Simulation summary

compound	space group	system	theory	remark	result
4H-silicon carbide	-	complex formed by a substitutional titanium impurity at the silicon site and a carbon vacancy defect, 4H polytype, charge +1, spin 1/2, on the hexagonal site of C and the quasi-cubic site of Si, about Cs symmetry, nucleus: Ti with 3 C at 2.00 to 2.13 Å, part of the defect and with the most spin	r2SCAN on HSE06 geometries	-	net spin on the atom (in its Voronoi cell) 0.402 electrons
Ni adatom on a free-standing 1H-WSe2 monolayer with a V_Se2 column vacancy (top and bottom Se of the same column missing)	-	-	r2SCAN+rVV10	this method missed its lab check	binding energy (at its deepest site, against the free atom, positive if bound) 3.95 eV; energy relative to the free atom (at the transition state for passing through) -2.01 eV; energy relative to bulk Ni (at its deepest site) 0.90 eV; energy relative to bulk Ni (at the transition state for passing through) 2.83 eV; energy relative to an adatom on the pristine sheet (at its deepest site) -1.35 eV; energy relative to an adatom on the pristine sheet (at the transition state for passing through) 0.58 eV
elementary step CCHCHCHCC* + * → CCHCHCHC* + C* on Rh(111)	-	-	optB88-vdW//rev-vdW-DF2	not checked against measurements	reaction energy (each species adsorbed separately) -0.29 eV
amorphous InGaZnO4 of low density (4.75 g/cm³)	-	O atom (bonded to 2 In, 1 Ga and 1 Zn; 3.50 Å from the defect) at an O vacancy holding one H (charge +1; as H on metal; the missing O was bonded to 2 In and 1 Ga; nearest metals Ga at 1.8 Å, In at 2.3 Å, In at 2.4 Å, Ga at 3.3 Å and Zn at 3.4 Å)	r²SCAN	not checked against measurements; a learned potential made the glass; without the cell's charged background, about 0.2 eV higher per unit of positive charge; with the core hole its sign may differ	initial-state O 1s binding-energy shift (relative to its element's mean in the defect-free film) 0.49 eV; initial-state O 1s binding-energy shift (relative to the same atom without the defect) 0.35 eV
gaseous BMe3(PH3)⁻	-	doublet, in loosely held pieces, anion of: trimethyl(phosphine)boron	ωB97X-D3(BJ)	the ion is at best metastable	shortest B-C distance 1.634 Å; B-P distance 3.257 Å
Al(N(CH3)2)2Cl* → Al(N(CH3)2)2* + Cl* on the Al/Sc-terminated Al3Sc(111) surface	-	-	r2SCAN+rVV10//rev-vdW-DF2	the same calculation in rev-vdW-DF2 missed its lab check	activation barrier from the adsorbed reactant 0.56 eV; energy of the transition state relative to the gas-phase reactant -1.68 eV
gaseous PhOMe	-	name: anisole	B2GP-PLYP-D3(BJ)//ωB97X-D3(BJ)	not checked against measurements; the ion is at best metastable	adiabatic electron affinity (the anion is in loosely held pieces) -0.32 eV
Cu2KSe2	I4/mmm	geometry optimized at the r²SCAN level	LAK + Boltzmann transport with a constant mean free path	not checked against measurements	transverse orbital magnetoresistance Δρ/ρ (averaged over three axes, with field times mean free path at 100 T nm) 1.1 %; transverse orbital magnetoresistance Δρ/ρ (averaged over three axes, with field times mean free path at 1000 T nm) 39 %; longitudinal orbital magnetoresistance Δρ/ρ (averaged over three axes, with field times mean free path at 100 T nm) 0.26 %; longitudinal orbital magnetoresistance Δρ/ρ (averaged over three axes, with field times mean free path at 1000 T nm) 4.1 %
brookite TiO2 with 1 Be substituting for Ti and 1 O vacancy per 8 formula units	-	lowest-energy configuration found, zero stress	LDA	the same calculation in r2SCAN+rVV10 missed its lab check; the brookite cell is partly reconstructed; these methods wrongly put other TiO2 phases below rutile; the brookite cell's phonons weren't tested	energy relative to the rutile phase -33.3 meV per formula unit
gas-phase reaction Nb2Cl10 → 2 NbCl5	-	-	PBE0-D3(BJ)	not checked against measurements	dissociation enthalpy at 298 K 50.8 kJ/mol; reaction entropy at 298 K and 1 bar 183 J/(mol K)
amorphous SiO2 with 4.1 OH per nm²	-	etch step (*O)2SiF(OH) + HCl(g) → (*O)2SiClF + H2O(g) (HCl replacing OH), at a site where one Si atom starts bonded to F at 1.59, O at 1.59, O at 1.61, O at 1.63 Å, 1.45 nm² cell	transition-state theory on RPBE//r2SCAN+rVV10	r2SCAN+rVV10 missed its lab check on barriers; one patch of a glass that a learned potential made; one site of one small amorphous model; the reference surface relaxed to a lower form; the surface is metastable, as it has a lower form	log10 of the rate of crossing the barrier in s⁻¹ (from the gas at 1 Torr, per free site, 25 °C) -15.1; log10 of the rate of crossing the barrier in s⁻¹ (from the gas at 1 Torr, per free site, 250 °C) -7.8; log10 of the rate of crossing the barrier in s⁻¹ (from the gas at 1 Torr, per free site, 600 °C) -3.8
clean silicon (001) 2×1 surface under an equibiaxial in-plane strain of −3.0%	-	reaction Ga (adatom) + Si (top layer) → Ga (top layer) + Si (adatom) (an adatom's exchange into the top layer), periodic surface cell, 2.22 nm²	transition-state theory on RPBE//r2SCAN+rVV10	not checked against measurements; a bare dimer is flat rather than buckled in some state; a structure isn't fully relaxed	log10 of the rate constant of crossing the barrier in s⁻¹ (400 °C) 3.2; log10 of the rate constant of crossing the barrier in s⁻¹ (600 °C) 5.4; log10 of the rate constant of crossing the barrier in s⁻¹ (800 °C) 6.8; log10 of the rate constant of crossing the barrier in s⁻¹ (1000 °C) 7.8
one Hf atom on free-standing monolayer 1T-PtS2 with one S vacancy in the upper face	-	-	HSE06+rVV10 on r2SCAN+rVV10 geometries	the same calculation in r2SCAN+rVV10 missed its lab check	energy relative to the free atom (at the transition state for passing through) -4.60 eV; energy relative to an adatom on the pristine sheet (at the transition state for passing through) 1.31 eV
Nb2SnC MAX phase	P63/mmc	-	RPBE	not checked against measurements	squared Drude plasma energy (along a) 34.9 eV²; squared Drude plasma energy (along c) 16.9 eV²
silicon	-	complex formed by boron on a lattice site and chromium at an interstitial site, charge +1, spin 2, about Cs symmetry, nucleus: Si with 1 B at 2.19 Å, 3 Si at 2.38 to 2.45 Å and 1 Cr at 2.61 Å, 2.61 Å from the atom with the most spin	DD-PBE0 on HSE06 geometries	-	net spin on the atom (in its Voronoi cell) 0.046 electrons
interface between NaCl-type TiC(001) and fcc Cu(111)	-	sequence from the lowest layer up, 3:5 near-coincidence of surface cells, strains within 1.3%, 14° rotation between one crystal's close-packed rows and the next's	PBEsol + Landauer transport	the same calculation in r2SCAN missed its lab check on sharp joins of pure metals; an idealized interface	specific resistance 35.8 fΩ m²; mean electron reflection probability (incident from the lower TiC) 91.4 %; mean electron reflection probability (incident from the upper Cu) 97.6 %; Landauer conductance per area 0.02637 ×10¹⁵ S/m²
amorphous SiO2 with one OH group to six Si (modelled as Si36O75H6)	-	reaction Si-O + HCl → Si-Cl + H-O of one molecule with one Si-O bond, at one 1.64 Å bond picked as typical, with the attacked Si bonded to 4 O, and the leaving O to 2 Si at an angle of 132° to the bond	r2SCAN on r2SCAN+rVV10 geometries	not checked against measurements; the glass is a bond-switching model; includes a lasting rearrangement of the glass	energy of the molecule beside the bond before it reacts (relative to the free gas and the empty glass) -0.02 eV
substrate-free Hf0.5Zr0.5O2 film with a thickness of 8 cation layers, cut parallel to the (001) plane of the polar Pca21 crystal	-	polar c axis, alternating Hf/Zr planes, (1×2) surface cell, 1 O²⁻ added to the positive face and as many removed from the negative face per 53 Å²	r2SCAN+rVV10	not checked against measurements	surface stress along the cell's 5.04 Å edge (positive if tensile) 1.26 N/m; surface stress perpendicular to the cell's 5.04 Å edge (positive if tensile) 1.09 N/m; magnitude of the shear surface stress along the cell's 5.04 Å edge 0.01 N/m
second TS of H3PO4-promoted hydrolytic Si–N bond scission in aqueous Si(CH3)(NH2)2-NHSiH3 (a molecular model of SiCN)	-	3 further explicit waters, etchant at 1 mol/L, associative path; at this point: 2 H transfers	B3LYP-D4/C-PCM	-	Si-N distance (bond to the leaving group) 1.748 Å; magnitude of the imaginary frequency 955 cm-1
gaseous CoH(CO)⁻	-	doublet, anion of: carbonylhydridocobalt	ωB97X-D3(BJ)	-	Co-H distance 1.641 Å; Co-C distance 1.701 Å; C-Co-H angle 180 degrees
Pt5Ca	P6/mmm	-	LAK	not checked against measurements	product ρλ of resistivity and mean free path (constant mean free path, along a) 14.5 ×10⁻¹⁶ Ω m²; product ρλ of resistivity and mean free path (constant mean free path, along c) 8.57 ×10⁻¹⁶ Ω m²; product ρλ of resistivity and mean free path (constant mean free path, averaged over directions) 11.8 ×10⁻¹⁶ Ω m²
cyclo[CH(O)CH2CH2CHCHCH2CH2CH] adsorbed on Cu(111)	-	-	RPBE//rev-vdW-DF2	the same calculation in rev-vdW-DF2 missed its lab check	formation energy (against H2O(g), CH4(g) and H2(g)) 10.90 eV
reaction Pt(CH3)2(cod)* → Pt(CH3)(cod)* + CH3* on Si-terminated PtSi(011) (axes b < a < c)	-	cod: 1,5-cyclooctadiene	harmonic transition-state theory on optB88-vdW//rev-vdW-DF2	the same calculation in rev-vdW-DF2 missed its lab check on barriers; it probably has a faster way to split; DFT didn't follow the whole path	log10 of the forward rate constant in s⁻¹ (200 °C) 8.0; log10 of the forward rate constant in s⁻¹ (300 °C) 8.8; log10 of the forward rate constant in s⁻¹ (400 °C) 9.4; log10 of the backward rate constant in s⁻¹ (300 °C, per site at unit coverages) -3.4; log10 of the reaction probability per collision from the gas (300 °C) 0.0
gas-phase dissociative ionization e⁻ + TaF5(NMe3) → TaF4(NMe3) + F⁺ + 2 e⁻	-	-	r2SCAN-D4//ωB97X-D3(BJ)	not checked against measurements	thermochemical threshold energy at 0 K 23.88 eV
cyclic surface species [CH(CH2CH3)CH2CH2CH2CH2] on the Si termination of CoSi2(111)	-	-	rev-vdW-DF2	this method missed its lab check	adsorption energy (negative if bound) -0.54 eV; formation energy (against CH4(g) and H2(g)) 4.09 eV
SO2 + F⁺ + 2e⁻ channel in the electron ionization of gas-phase SO2F	-	-	r2SCAN-D4//ωB97X-D3(BJ)	not checked against measurements	thermochemical threshold energy at 0 K 19.69 eV
the reaction RuCl2(CO)3* → RuCl(CO)3* + Cl* on Ru/Si-terminated CsCl-type RuSi(110)	-	-	RPBE//rev-vdW-DF2	-	activation barrier from the adsorbed reactant 0.19 eV; energy of the transition state relative to the gas-phase reactant -0.99 eV
tetragonal germania	-	fluorine at an interstitial site, in the energetically most favorable arrangement on its migration route	r²SCAN	a rival form or path lies close; not checked against measurements	lowest principal value of the elastic dipole (positive if it expands the crystal) (charge -1, Fermi level at the valence band top) 6.7 eV; middle principal value of the elastic dipole (positive if it expands the crystal) (charge -1, Fermi level at the valence band top) 10.4 eV; highest principal value of the elastic dipole (positive if it expands the crystal) (charge -1, Fermi level at the valence band top) 15.6 eV
VSi2	P6222	V vacancy	LAK + defect scattering theory	not checked against measurements; only the initial slope, as a whole at.% may add far less	residual resistivity in the dilute limit (averaged over directions) 74.6 μΩ cm per at.%
Pca21-phase ZrO2 with silicon on 3.12% of its cation sites and charge-uncompensated vacancies on 1.56% of its O sites	-	no applied stress, one quasirandom Zr31SiO63 supercell, single-domain homogeneous reversal, Pbcm-mediated, O crossing from one side of the cation planes to the other	PBEsol	not checked against measurements	switching barrier 137.4 meV per formula unit; energy of the reversed state relative to the start, with the dopants left in place 18.6 meV per formula unit; spontaneous polarization (half the charge switched along c) 70.4 μC/cm²
a-In–Ga–Zn–O with cation ratio In:Ga:Zn = 1:2:1	-	O vacancy (charge +1; the missing O was bonded to 1 In and 2 Zn; nearest metals Zn at 1.8 Å, In at 1.8 Å, Zn at 1.9 Å, Ga at 3.5 Å and Ga at 3.7 Å)	HSE06 on r2SCAN geometries	not checked against measurements; a learned potential made the glass; this form is never the stable one in HSE06	standard deviation of the whole ESR pattern from In, Ga and H hyperfine splittings 458.5 mT; standard deviation of the whole ESR pattern from In, Ga and H hyperfine splittings (without the nucleus that adds most) 16.3 mT; participation ratio of the spin (as a share of a cell of about 170 atoms) 0.032
boron nitride	F-43m	substitutional copper impurity at the boron site	DD-RSH-CAM	this method missed its lab check on levels	zero phonon line (electron capture at charge 0) 4.58 eV; relaxation energy (electron capture at charge 0) 0.52 eV; mean phonon energy (electron capture at charge 0) 126 meV; lower bound on the Huang Rhys factor (electron capture at charge 0) 4.1; classical barrier to nonradiative capture (electron capture at charge 0) 7.98 eV; emission peak if radiative (electron capture at charge 0) 4.06 eV